Simulation summary

Calculations on orthorhombic Mg2Pb3S3Se2 in Imm2 (+1% (001) biaxial strain) with PET-OMAD-S (machine-learned potential) yield a volume of 24 Å³ per atom.